Relaxed structures from a DFT study of a Ti vacancy in a stack of amorphous ZrO2 between TiN(001) electrodes with 5.2 more O per nm²

They can include metastable forms and reference structures, such as a clean host or a free molecule. Learned potentials proposed many of the starting structures, and made any amorphous part.

A periodic cell (N65O116Ti64Zr52), relaxed in r2SCAN:
297
Lattice="10.79 0 0 0 10.79 0 -0.3467 -0.4592 28.3002" pbc="T T T"
Ti 5.028 5.854 0.02
Ti 2.492 7.533 0.041
Ti 6.674 8.284 0.019
N 10.388 0.421 0.089
N 7.921 2.079 0.103
N 1.279 2.944 0.127
N 5.441 3.752 0.138
N 9.601 4.56 0.136
N 2.922 5.463 0.097
N 7.095 6.237 0.13
N 0.44 7.162 0.082
N 8.759 8.731 0.123
N 6.247 10.383 0.104
N 3.759 1.267 0.21
N 4.578 7.897 0.229
N 2.122 9.538 0.247
Ti 4.174 9.946 0.154
N 9.998 2.501 2.138
N 3.342 3.354 2.14
N 0.857 5.014 2.129
N 9.168 6.663 2.148
N 8.34 0.02 2.152
Ti 10.416 0.414 2.157
N 1.682 0.852 2.184
Ti 3.734 1.287 2.231
N 5.845 1.681 2.158
Ti 7.942 2.099 2.19
Ti 1.262 2.903 2.193
Ti 5.444 3.757 2.216
N 7.512 4.166 2.171
Ti 9.587 4.581 2.17
Ti 2.906 5.409 2.201
N 5.013 5.826 2.175
Ti 7.12 6.231 2.209
Ti 0.42 7.115 2.17
N 2.507 7.491 2.173
Ti 4.597 7.887 2.248
N 6.684 8.319 2.172
Ti 8.785 8.755 2.175
N 0.028 9.161 2.224
N 4.182 9.981 2.228
Ti 6.285 10.406 2.227
Ti 2.056 9.585 2.254
Ti 8.337 0.026 4.31
N 10.409 0.435 4.306
N 3.762 1.27 4.338
Ti 5.845 1.692 4.297
N 7.919 2.1 4.299
Ti 9.998 2.502 4.297
N 1.273 2.929 4.328
Ti 3.339 3.358 4.309
N 5.425 3.763 4.314
Ti 7.509 4.179 4.32
N 9.578 4.582 4.303
Ti 0.851 5.015 4.277
N 2.93 5.421 4.324
Ti 5.015 5.838 4.302
N 7.095 6.244 4.333
Ti 9.172 6.663 4.281
N 0.442 7.083 4.326
Ti 2.506 7.49 4.32
N 4.601 7.905 4.349
Ti 6.696 8.308 4.282
N 8.749 8.738 4.322
Ti 4.185 9.974 4.306
N 6.261 10.398 4.322
Ti 1.682 0.842 4.361
Ti 0.025 9.152 4.365
N 2.104 9.566 4.373
N 8.317 0.039 6.42
Ti 10.404 0.447 6.446
Ti 3.782 1.257 6.443
N 5.835 1.708 6.427
Ti 7.91 2.102 6.397
N 9.997 2.495 6.415
Ti 5.402 3.78 6.404
Ti 9.609 4.603 6.445
N 0.857 5.002 6.39
N 5.022 5.833 6.418
N 9.157 6.659 6.379
N 6.676 8.319 6.417
N 4.189 9.977 6.45
Ti 6.22 10.39 6.441
N 1.702 0.841 6.477
Ti 1.263 2.964 6.463
N 3.338 3.355 6.465
N 7.494 4.174 6.455
Ti 2.887 5.434 6.484
Ti 7.137 6.269 6.525
Ti 0.386 7.032 6.503
N 2.52 7.49 6.466
Ti 4.663 7.914 6.48
Ti 8.693 8.709 6.466
N 0.021 9.148 6.481
Ti 2.167 9.547 6.489
N 10.373 0.441 8.439
N 9.53 4.364 8.404
N 4.576 7.855 8.449
N 6.232 10.538 8.441
N 3.78 1.328 8.488
N 7.906 2.097 8.474
N 5.394 3.781 8.48
N 3.061 5.467 8.461
N 7.011 6.166 8.519
N 0.517 7.184 8.49
N 8.71 8.908 8.48
N 1.285 2.811 8.567
N 2.168 9.562 8.618
Ti 8.228 0.114 8.692
Ti 1.794 0.82 8.671
Ti 3.306 3.4 8.713
Ti 7.538 4.119 8.666
Ti 2.565 7.422 8.706
Ti 10.669 9.131 8.657
Ti 5.745 1.784 8.798
Ti 10.087 2.451 8.825
Ti 5.029 5.794 8.798
Ti 4.545 9.796 9.129
Ti 7.051 8.064 9.255
Ti 10.622 5.574 9.386
O 5.722 8.973 10.411
O 8.09 0.108 10.511
O 1.553 0.83 10.502
O 7.661 3.908 10.52
O 0.002 9.283 10.476
O 5.868 1.971 10.613
O 3.279 3.311 10.58
O 5.183 5.909 10.63
O 2.667 7.656 10.563
O 10.074 2.533 10.655
O 0.981 4.927 10.659
O 9.448 5.882 10.679
O 7.821 7.612 10.738
O 3.91 10.462 10.821
Zr 2.031 9.625 11.114
Zr 1.361 2.886 11.305
Zr 7.326 5.666 11.587
Zr 7.874 1.981 11.668
Zr 9.157 9.447 11.902
Zr 3.881 6.693 12.139
Zr 4.622 2.792 12.267
Zr 5.441 9.923 12.314
Zr -0.146 5.705 12.389
O 9.265 0.575 12.536
O 10.174 7.717 12.491
O 6.235 4.065 12.641
O 7.305 9.135 12.583
O 2.602 1.954 12.681
O 3.805 8.648 12.722
O 6.182 1.031 12.855
O 1.823 6.691 12.931
O 1.11 9.939 12.86
O 0.926 4.032 13.041
O 3.713 4.703 12.951
O 6.112 6.68 12.968
O 8.7 5.281 13.107
O 8.38 2.605 13.551
O 4.027 0.015 13.924
O 9.274 9.323 14.146
Zr 2.059 0.638 14.177
Zr 0.448 8.267 14.174
O 4.712 2.778 14.284
O 3.984 6.645 14.292
Zr 5.412 5.035 14.448
Zr 2.161 5.216 14.417
O 5.809 9.217 14.449
O 0.128 6.117 14.519
Zr 7.395 8.059 14.458
Zr 9.13 0.854 14.556
O 0.276 1.462 14.637
Zr 8.398 4.182 14.977
Zr 3.865 8.722 14.965
Zr 5.415 1.045 15.117
O 1.977 9.45 15.141
O 7.143 6.115 15.221
O 7.351 0.771 15.715
O 6.633 3.765 15.79
O 2.43 1.498 15.982
O 9.276 2.588 16.007
O 1.093 4.193 16.043
O 2.142 6.701 15.967
O -0.174 8.112 16.059
O 4.254 4.902 16.219
O 9.743 0.025 16.453
O 9.21 5.32 16.52
O 7.379 8.312 16.548
O 4.513 10.287 16.465
Zr 0.554 2.322 16.63
O 4.633 7.717 16.589
Zr 0.253 6.148 16.72
O 4.836 1.975 16.816
Zr 8.39 1.035 17.625
Zr 5.462 3.679 17.641
Zr 3.409 6.353 17.553
Zr 7.989 6.576 17.631
Zr 0.034 9.434 17.61
O 1.093 0.43 17.804
Zr 5.674 9.051 17.803
Zr 3.282 0.971 17.898
O 9.938 7.405 18.216
O 9.953 2.231 18.439
O 7.213 2.658 18.441
O 1.433 5.928 18.424
O 6.928 -0.139 18.472
O 1.886 2.639 18.496
O 6.551 5.426 18.498
O 1.783 8.74 18.49
O 4.008 4.786 18.711
O 4.439 10.281 19.02
O 9.622 10.347 19.031
O 4.407 7.614 19.056
O 7.128 7.942 19.088
O 4.441 2.238 19.186
O 9.199 5.271 19.192
Zr 0.409 1.207 19.712
O 2.352 0.398 19.945
Zr 2.908 3.67 20.016
Zr 8.184 3.723 19.963
Zr 0.017 6.51 19.957
Zr 3.017 9.043 20.026
Zr 5.929 0.905 20.169
Zr 5.896 6.68 20.412
Zr 8.192 9.353 20.49
O 9.991 8.207 20.743
O 7.991 0.688 20.76
O 6.442 2.741 20.975
O 1.633 7.647 21.007
O 6.198 9.736 20.976
O 1.292 2.565 21.102
O 1.721 5.089 21.088
O 9.518 2.862 21.223
O 7.209 5.102 21.212
O 4.528 5.305 21.328
O 0.204 0.225 21.592
O 10.008 5.57 21.642
O 7.286 7.576 21.598
O 4.366 7.814 21.602
O 3.684 2.932 21.689
O 4.672 0.649 21.825
Zr 2.642 1.094 21.994
O 2.743 9.772 21.992
Zr 2.866 6.343 22.328
Zr 0.478 8.928 22.33
Zr 5.558 3.787 22.419
Zr 0.288 4.03 22.407
O 8.893 9.731 22.445
Zr 9.04 1.125 22.494
Zr 5.001 9.554 22.655
Zr 8.248 6.2 22.751
O 7.726 2.376 23.491
O 9.978 7.631 23.548
O 1.91 7.744 23.567
O 10.395 2.492 23.679
O 6.681 5.107 23.718
O 2.117 1.804 23.836
O 1.464 5.128 23.783
O 9.518 4.938 24.045
O 3.968 5.691 23.976
O 6.606 9.926 23.966
O 1.047 10.083 24.015
O 4.873 2.869 24.056
O 7.511 7.394 24.291
O 3.948 -0.212 24.366
O 9.424 0.278 24.417
O 4.631 8.225 24.394
Zr 8.589 9.177 24.478
Zr 8.625 3.307 24.934
Zr 5.692 6.526 24.918
Zr 0.459 1.044 24.966
Zr 2.454 9.015 25.048
Zr 3.789 1.754 25.159
Zr -0.264 6.424 25.279
Zr 2.709 5.165 25.574
Zr 5.635 9.809 25.778
O 9.949 8.278 26.011
O 1.98 7.1 26.201
O 2.003 1.146 26.325
O 9.81 2.163 26.292
O 7.222 3.641 26.338
O 0.68 4.777 26.314
O 7.744 10.085 26.323
O 5.318 1.011 26.407
O 3.155 3.353 26.353
O 4.609 5.612 26.434
O 8.943 5.917 26.4
O 6.167 7.885 26.48
O 0.825 9.95 26.513
O 3.747 9.412 26.61
Ti -0.252 8.811 27.751
Ti 1.425 0.334 27.957
Ti 7.146 3.69 28.103
Ti 7.965 10.319 28.119
Ti 9.67 2.066 28.159
Ti 0.517 4.542 28.167
Ti 8.816 6.214 28.171
Ti 5.485 1.246 28.283
Ti 2.973 2.895 28.259

A periodic cell (N65O116Ti64Zr52), relaxed in r2SCAN:
297
Lattice="10.79 0 0 0 10.79 0 -0.3467 -0.4592 28.3002" pbc="T T T"
Ti 5.037 5.847 0.017
Ti 2.502 7.524 0.035
Ti 6.687 8.273 0.021
N 10.395 0.412 0.083
N 7.928 2.07 0.101
N 1.288 2.936 0.118
N 5.45 3.743 0.139
N 9.608 4.555 0.131
N 2.932 5.456 0.092
N 7.105 6.23 0.135
N 0.449 7.152 0.083
N 8.766 8.722 0.125
N 6.256 10.375 0.108
N 3.767 1.258 0.206
N 4.588 7.888 0.232
N 2.132 9.53 0.246
Ti 4.184 9.938 0.154
N 10.007 2.493 2.13
N 3.352 3.345 2.136
N 0.866 5.005 2.121
N 8.348 0.011 2.15
Ti 10.424 0.408 2.154
N 1.691 0.842 2.176
Ti 3.744 1.275 2.228
N 5.853 1.669 2.157
Ti 7.949 2.086 2.19
Ti 1.269 2.894 2.177
Ti 5.452 3.747 2.214
N 7.52 4.156 2.17
Ti 9.597 4.574 2.168
Ti 2.918 5.404 2.199
N 5.022 5.818 2.175
Ti 7.131 6.225 2.225
N 9.179 6.653 2.155
Ti 0.426 7.103 2.169
N 2.516 7.482 2.172
N 6.693 8.31 2.176
Ti 8.795 8.744 2.181
N 0.038 9.151 2.22
Ti 2.063 9.571 2.249
N 4.191 9.97 2.229
Ti 6.296 10.393 2.229
Ti 4.605 7.878 2.25
Ti 8.35 0.012 4.31
N 10.419 0.429 4.303
Ti 1.692 0.836 4.344
N 3.768 1.257 4.338
Ti 5.848 1.677 4.296
N 7.928 2.087 4.294
Ti 10.012 2.501 4.284
N 1.285 2.918 4.321
Ti 3.346 3.341 4.297
N 5.433 3.749 4.312
Ti 7.515 4.16 4.316
N 9.589 4.574 4.297
Ti 0.874 4.997 4.254
N 2.942 5.41 4.323
Ti 5.022 5.824 4.304
N 7.108 6.234 4.333
Ti 9.193 6.65 4.298
N 0.453 7.072 4.323
Ti 2.511 7.48 4.313
Ti 6.698 8.304 4.286
N 8.761 8.725 4.319
Ti 4.185 9.963 4.305
N 6.268 10.386 4.323
N 4.608 7.893 4.351
Ti 0.04 9.151 4.36
N 2.113 9.558 4.374
N 8.33 0.023 6.429
Ti 10.424 0.466 6.444
N 5.843 1.684 6.435
Ti 7.912 2.081 6.382
N 10.003 2.501 6.417
Ti 5.404 3.758 6.401
N 7.492 4.152 6.428
Ti 9.638 4.561 6.444
N 0.872 4.99 6.355
N 5.046 5.823 6.431
Ti 7.138 6.255 6.447
N 9.177 6.642 6.449
N 6.687 8.305 6.42
Ti 8.709 8.729 6.448
Ti 6.228 10.363 6.447
N 1.71 0.833 6.462
Ti 3.783 1.24 6.454
Ti 1.282 2.965 6.504
N 3.349 3.34 6.457
Ti 2.896 5.416 6.485
Ti 0.423 7.019 6.508
N 2.521 7.476 6.483
Ti 4.658 7.904 6.496
N 0.034 9.156 6.458
Ti 2.169 9.536 6.506
N 4.193 9.963 6.455
N 10.376 0.464 8.431
N 9.477 4.478 8.384
N 3.79 1.294 8.489
N 7.927 2.081 8.475
N 1.295 2.797 8.518
N 5.397 3.762 8.469
N 3.091 5.459 8.456
N 0.417 7.188 8.468
N 4.609 7.845 8.457
N 8.755 8.796 8.476
N 6.251 10.448 8.456
N 7.178 6.192 8.558
N 2.148 9.545 8.608
Ti 8.278 0.116 8.684
Ti 1.767 0.844 8.72
Ti 7.494 4.063 8.669
Ti 2.471 7.349 8.738
Ti -0.076 9.17 8.652
Ti 5.761 1.736 8.796
Ti 10.06 2.554 8.835
Ti 3.334 3.4 8.754
Ti 5.054 5.814 8.763
Ti 9.347 6.362 8.883
Ti 4.477 9.819 9.128
Ti 6.918 8.195 9.23
O 8.102 0.095 10.49
O 1.532 0.832 10.505
O 7.623 3.892 10.511
O 5.632 8.988 10.452
O -0.009 9.304 10.47
O 5.87 1.937 10.599
O 10.024 2.538 10.644
O 3.298 3.275 10.572
O 5.159 5.885 10.575
O 9.36 5.925 10.595
O 2.639 7.645 10.551
O 7.778 7.72 10.685
O 0.993 4.843 10.783
O 3.859 10.48 10.831
Zr 2.005 9.621 11.143
Zr 1.301 3.006 11.36
Zr 7.298 5.673 11.575
Zr 7.863 1.985 11.665
Zr 9.116 9.443 11.891
Zr 3.88 6.683 12.13
Zr -0.098 5.727 12.232
Zr 4.6 2.772 12.273
Zr 5.388 9.92 12.348
O 9.223 0.577 12.543
O 10.138 7.733 12.454
O 6.205 4.078 12.62
O 7.266 9.159 12.598
O 2.61 1.992 12.722
O 3.727 8.655 12.72
O 6.01 6.722 12.844
O 6.128 1.039 12.858
O 3.666 4.698 12.933
O 1.797 6.708 12.915
O 1.077 9.96 12.868
O 8.713 5.261 13.01
O 0.831 4.037 13.145
O 8.333 2.611 13.55
O 4.001 0.013 13.945
Zr 2.036 0.662 14.172
Zr 0.393 8.269 14.166
O 9.239 9.315 14.15
O 4.722 2.808 14.302
O 3.961 6.639 14.29
Zr 5.366 5.018 14.434
Zr 2.09 5.23 14.396
O 0.1 6.158 14.511
Zr 7.372 8.065 14.455
O 5.762 9.194 14.461
Zr 9.103 0.879 14.559
O 0.251 1.471 14.644
Zr 8.392 4.24 14.923
O 7.117 6.088 14.999
Zr 3.808 8.712 14.968
Zr 5.39 1.057 15.127
O 1.933 9.459 15.15
O 7.326 0.776 15.72
O 6.642 3.816 15.81
O 2.42 1.526 15.979
O 9.255 2.622 15.996
O 2.126 6.71 15.972
O 1.05 4.222 16.067
O -0.195 8.13 16.073
O 4.266 4.92 16.252
O 9.724 0.043 16.456
O 9.149 5.405 16.494
O 4.49 10.303 16.48
Zr 0.53 2.342 16.624
O 4.595 7.734 16.596
O 7.349 8.235 16.555
Zr 0.234 6.165 16.711
O 4.834 1.997 16.828
Zr 8.378 1.056 17.625
Zr 5.471 3.708 17.635
Zr 3.392 6.359 17.559
Zr 0.041 9.458 17.603
O 1.089 0.45 17.799
Zr 8.038 6.596 17.756
Zr 5.662 9.052 17.794
Zr 3.276 0.986 17.893
O 9.953 7.435 18.251
O 9.945 2.249 18.436
O 1.426 5.939 18.428
O 6.928 -0.134 18.469
O 1.877 2.654 18.5
O 7.206 2.666 18.454
O 1.786 8.755 18.498
O 6.574 5.426 18.569
O 4.019 4.81 18.737
O 4.444 10.293 19.029
O 9.633 10.363 19.038
O 4.418 7.626 19.061
O 7.13 7.976 19.121
O 4.429 2.244 19.197
O 9.214 5.287 19.2
Zr 0.403 1.222 19.705
O 2.346 0.412 19.941
Zr 2.908 3.674 20.007
Zr 8.171 3.738 19.97
Zr 0.05 6.531 19.974
Zr 3.022 9.064 20.027
Zr 5.926 0.917 20.164
Zr 5.888 6.692 20.431
Zr 8.201 9.377 20.496
O 8 0.712 20.757
O 9.999 8.226 20.759
O 6.438 2.753 20.978
O 1.642 7.657 21.017
O 6.211 9.765 20.994
O 1.286 2.582 21.102
O 1.732 5.103 21.098
O 9.514 2.888 21.232
O 7.22 5.109 21.237
O 4.546 5.332 21.364
O 0.204 0.249 21.6
O 10.02 5.591 21.646
O 7.279 7.589 21.616
O 4.36 7.84 21.605
O 3.683 2.953 21.696
O 4.661 0.66 21.823
Zr 2.636 1.114 21.988
O 2.723 9.79 21.994
Zr 2.872 6.356 22.34
Zr 0.489 8.953 22.329
Zr 5.565 3.794 22.43
Zr 0.29 4.044 22.404
Zr 9.042 1.143 22.495
O 8.894 9.751 22.451
Zr 5.007 9.57 22.657
Zr 8.256 6.216 22.756
O 7.726 2.394 23.493
O 9.984 7.645 23.551
O 1.914 7.758 23.579
O 10.397 2.508 23.683
O 6.697 5.109 23.739
O 2.122 1.814 23.838
O 1.46 5.151 23.796
O 9.527 4.95 24.041
O 3.97 5.692 23.988
O 6.612 9.938 23.97
O 1.043 10.096 24.025
O 4.883 2.87 24.064
O 7.518 7.405 24.302
O 3.951 -0.214 24.372
O 9.424 0.292 24.422
O 4.646 8.228 24.394
Zr 8.599 9.185 24.476
Zr 8.623 3.327 24.932
Zr 5.699 6.528 24.921
Zr 0.457 1.06 24.963
Zr 2.453 9.029 25.054
Zr 3.795 1.751 25.156
Zr -0.244 6.424 25.265
Zr 2.716 5.16 25.581
Zr 5.644 9.803 25.777
O 9.958 8.269 26.016
O 1.991 7.096 26.209
O 2.009 1.131 26.319
O 9.81 2.173 26.292
O 7.221 3.637 26.346
O 0.687 4.774 26.315
O 7.752 10.078 26.326
O 5.326 1.006 26.408
O 3.161 3.344 26.356
O 4.62 5.604 26.44
O 8.955 5.906 26.392
O 6.173 7.879 26.488
O 0.835 9.935 26.517
O 3.757 9.403 26.614
Ti -0.244 8.802 27.749
Ti 1.435 0.325 27.953
Ti 7.153 3.685 28.108
Ti 7.974 10.31 28.12
Ti 9.674 2.061 28.153
Ti 0.525 4.539 28.169
Ti 8.823 6.202 28.157
Ti 5.495 1.238 28.278
Ti 2.984 2.888 28.26

A periodic cell (N65O116Ti64Zr52), relaxed in r2SCAN:
297
Lattice="10.79 0 0 0 10.79 0 -0.3467 -0.4592 28.3002" pbc="T T T"
Ti 5.036 5.859 0.022
Ti 6.685 8.283 0.022
N 10.396 0.423 0.091
N 7.927 2.079 0.106
N 1.288 2.944 0.129
N 5.448 3.752 0.144
N 9.608 4.564 0.138
N 2.929 5.463 0.101
N 7.102 6.24 0.134
N 0.446 7.162 0.085
Ti 2.495 7.529 0.057
N 8.765 8.732 0.129
N 6.255 10.384 0.109
N 3.763 1.27 0.213
N 4.586 7.898 0.232
N 2.128 9.544 0.246
Ti 4.185 9.948 0.159
N 10.006 2.507 2.141
N 3.349 3.354 2.149
N 0.863 5.015 2.133
N 8.349 0.022 2.157
Ti 10.422 0.421 2.173
N 1.689 0.854 2.194
Ti 3.741 1.281 2.239
N 5.85 1.68 2.162
Ti 7.948 2.099 2.2
Ti 1.265 2.911 2.192
Ti 5.45 3.753 2.22
N 7.519 4.166 2.175
Ti 9.594 4.581 2.169
Ti 2.918 5.412 2.205
N 5.019 5.828 2.177
Ti 7.127 6.234 2.227
N 9.176 6.664 2.158
Ti 0.424 7.113 2.179
N 2.513 7.497 2.169
Ti 4.601 7.893 2.249
N 6.69 8.321 2.18
Ti 8.797 8.758 2.181
N 0.037 9.163 2.229
Ti 2.055 9.585 2.237
N 4.185 9.981 2.235
Ti 6.298 10.407 2.238
Ti 8.355 0.02 4.319
N 10.421 0.445 4.313
N 3.767 1.266 4.348
Ti 5.844 1.687 4.302
N 7.928 2.099 4.301
Ti 10.016 2.525 4.303
N 1.283 2.934 4.34
Ti 3.337 3.352 4.319
N 5.429 3.76 4.317
Ti 7.518 4.177 4.321
N 9.587 4.592 4.312
Ti 0.866 5.018 4.279
N 2.937 5.424 4.334
Ti 5.013 5.838 4.305
N 7.101 6.246 4.327
Ti 9.186 6.663 4.296
N 0.448 7.085 4.338
Ti 2.507 7.494 4.297
Ti 6.697 8.316 4.292
N 8.764 8.737 4.318
Ti 4.174 9.965 4.309
N 6.267 10.395 4.325
Ti 1.695 0.849 4.366
N 4.608 7.905 4.355
Ti 0.052 9.161 4.375
N 2.113 9.569 4.386
N 8.337 0.036 6.433
Ti 10.428 0.486 6.438
N 5.845 1.688 6.443
Ti 7.914 2.101 6.382
N 10.005 2.532 6.444
Ti 5.397 3.759 6.409
N 7.489 4.162 6.428
N 0.866 5.016 6.394
N 5.025 5.834 6.445
Ti 7.123 6.252 6.433
N 9.161 6.666 6.428
N 2.527 7.496 6.417
N 6.704 8.319 6.424
Ti 8.724 8.726 6.444
Ti 6.248 10.382 6.424
N 1.707 0.853 6.472
Ti 3.782 1.227 6.454
Ti 1.279 3.009 6.511
N 3.348 3.348 6.467
Ti 9.616 4.604 6.516
Ti 2.901 5.483 6.493
Ti 0.444 7.031 6.527
Ti 4.621 7.912 6.522
N 0.05 9.159 6.487
N 4.193 9.965 6.492
Ti 2.17 9.496 6.634
N 10.375 0.493 8.45
N 9.42 4.529 8.416
N 4.84 7.89 8.448
N 6.272 10.443 8.45
N 3.798 1.29 8.497
N 7.927 2.095 8.484
N 5.399 3.757 8.467
N 3.084 5.384 8.485
N 7.115 6.173 8.497
N 8.757 8.809 8.451
N 1.294 2.852 8.557
N 0.242 7.121 8.553
Ti -0.061 9.201 8.629
N 2.082 9.668 8.598
Ti 8.304 0.127 8.681
Ti 1.733 0.868 8.711
Ti 3.391 3.339 8.703
Ti 7.485 4.061 8.656
Ti 5.784 1.709 8.793
Ti 10.052 2.606 8.824
Ti 5.047 5.891 8.765
Ti 9.114 6.551 9.061
Ti 6.812 8.296 9.06
Ti 4.474 9.82 9.068
Ti 1.736 6.309 9.484
O 5.725 9.022 10.441
O 8.125 0.117 10.501
O 1.53 0.864 10.529
O 7.586 3.87 10.527
O 7.852 7.56 10.458
O -0.008 9.304 10.464
O 5.848 1.905 10.614
O 10.105 2.645 10.645
O 3.312 3.298 10.571
O 5.172 5.911 10.595
O 2.584 7.553 10.569
O 1.141 5.091 10.672
O 9.359 5.774 10.696
O 3.86 10.418 10.796
Zr 2.009 9.59 11.078
Zr 1.37 2.94 11.278
Zr 7.291 5.655 11.565
Zr 7.841 1.986 11.68
Zr 9.157 9.479 11.887
Zr 3.912 6.692 12.159
Zr 4.607 2.784 12.261
Zr 10.588 5.729 12.335
Zr 5.449 9.919 12.305
O 10.175 7.728 12.436
O 9.255 0.596 12.542
O 7.314 9.042 12.511
O 6.205 4.052 12.634
O 2.579 1.991 12.68
O 3.806 8.644 12.704
O 1.112 9.937 12.836
O 6.207 1.019 12.867
O 3.682 4.704 12.943
O 6.064 6.68 12.919
O 0.877 4.064 12.989
O 1.807 6.735 12.972
O 8.66 5.308 13.109
O 8.365 2.622 13.555
O 4.032 0.027 13.903
O 9.26 9.312 14.126
Zr 2.054 0.641 14.15
Zr 0.45 8.262 14.15
O 4.697 2.782 14.284
O 3.982 6.64 14.304
Zr 2.114 5.23 14.389
Zr 7.397 8.031 14.431
O 5.825 9.208 14.41
Zr 5.382 5.009 14.458
O 0.079 6.122 14.5
Zr 9.118 0.87 14.561
O 0.272 1.456 14.633
Zr 8.382 4.202 14.971
Zr 3.87 8.729 14.951
Zr 5.412 1.054 15.121
O 1.982 9.444 15.113
O 7.101 6.093 15.161
O 7.344 0.776 15.722
O 6.625 3.757 15.798
O 2.428 1.49 15.967
O 9.271 2.595 16.003
O 1.063 4.195 16.019
O 2.125 6.682 15.961
O -0.159 8.122 16.05
O 4.261 4.904 16.245
O 4.532 10.287 16.44
O 9.733 0.027 16.451
O 9.18 5.346 16.516
O 7.366 8.278 16.535
Zr 0.549 2.322 16.618
O 4.609 7.73 16.589
Zr 0.237 6.154 16.709
O 4.83 1.981 16.82
Zr 8.388 1.044 17.629
Zr 3.395 6.357 17.552
Zr 0.032 9.44 17.604
Zr 5.456 3.686 17.655
Zr 7.997 6.583 17.677
O 1.091 0.432 17.796
Zr 5.675 9.051 17.795
Zr 3.275 0.984 17.892
O 9.937 7.42 18.215
O 9.957 2.239 18.433
O 1.418 5.928 18.416
O 6.93 -0.137 18.472
O 1.89 2.643 18.483
O 7.209 2.659 18.454
O 6.551 5.423 18.524
O 1.782 8.741 18.487
O 4 4.803 18.725
O 4.436 10.29 19.003
O 9.625 10.358 19.032
O 4.41 7.622 19.055
O 7.126 7.955 19.095
O 4.438 2.251 19.188
O 9.191 5.289 19.197
Zr 0.406 1.208 19.704
O 2.351 0.408 19.937
Zr 2.899 3.675 20.015
Zr 8.171 3.738 19.973
Zr 0.022 6.523 19.96
Zr 3.019 9.054 20.021
Zr 5.927 0.915 20.167
Zr 5.886 6.693 20.424
Zr 8.192 9.368 20.495
O 9.994 8.221 20.742
O 7.991 0.701 20.761
O 6.436 2.75 20.983
O 1.635 7.653 21.005
O 6.196 9.749 20.977
O 1.282 2.574 21.094
O 1.718 5.098 21.09
O 9.507 2.881 21.231
O 7.204 5.112 21.224
O 4.527 5.32 21.34
O 0.206 0.238 21.592
O 10.007 5.585 21.641
O 7.286 7.588 21.602
O 4.364 7.828 21.605
O 3.676 2.943 21.691
O 4.662 0.656 21.818
Zr 2.632 1.104 21.992
O 2.731 9.782 21.985
Zr 2.863 6.351 22.334
Zr 0.485 8.942 22.329
Zr 5.553 3.799 22.425
Zr 0.282 4.043 22.407
O 8.893 9.744 22.447
Zr 9.038 1.139 22.499
Zr 5 9.565 22.658
Zr 8.249 6.212 22.756
O 7.729 2.385 23.503
O 9.981 7.641 23.549
O 1.914 7.758 23.566
O 10.397 2.501 23.68
O 6.683 5.114 23.726
O 2.12 1.814 23.837
O 1.459 5.146 23.787
O 9.522 4.946 24.042
O 3.968 5.693 23.979
O 6.608 9.934 23.967
O 1.05 10.094 24.017
O 4.875 2.874 24.058
O 7.513 7.403 24.295
O 3.95 -0.208 24.367
O 9.428 0.285 24.418
O 4.636 8.23 24.395
Zr 8.593 9.184 24.479
Zr 8.628 3.32 24.943
Zr 5.692 6.532 24.922
Zr 0.46 1.054 24.966
Zr 2.451 9.021 25.057
Zr 3.793 1.756 25.16
Zr -0.25 6.43 25.274
Zr 2.713 5.167 25.578
Zr 5.639 9.812 25.78
O 9.953 8.28 26.013
O 1.978 7.1 26.192
O 2.009 1.144 26.322
O 9.813 2.169 26.296
O 7.223 3.645 26.346
O 0.686 4.776 26.317
O 7.749 10.088 26.326
O 5.321 1.014 26.411
O 3.161 3.353 26.359
O 4.612 5.615 26.438
O 8.956 5.914 26.399
O 6.171 7.888 26.486
O 0.83 9.95 26.513
O 3.753 9.413 26.613
Ti -0.246 8.817 27.75
Ti 1.434 0.339 27.956
Ti 7.152 3.695 28.111
Ti 7.969 10.322 28.122
Ti 9.674 2.063 28.164
Ti 0.521 4.544 28.169
Ti 8.825 6.215 28.169
Ti 5.493 1.248 28.287
Ti 2.982 2.898 28.263
